DFT results

Crystal  System  Theory  Remark  Isotropic HFCC of ²⁹Si [MHz]  Silicon-29 dipolar hyperfine coupling constant (A∥ − A_iso)/2 [MHz]
4H-SiC  substitutional As on the Si site next to substitutional vanadium on the Si site, 4H polytype, charge +1, spin 1/2, on the hexagonal site of Si and the quasi-cubic site of Si, about Cs symmetry, nucleus: Si with 4 C at 1.87 to 1.89 Å, 3.11 Å from the atom with the most spin, mean of 2 alike  PBEsol on HSE06 geometries  the isotropic part lacks core polarization  -12.7  -0.82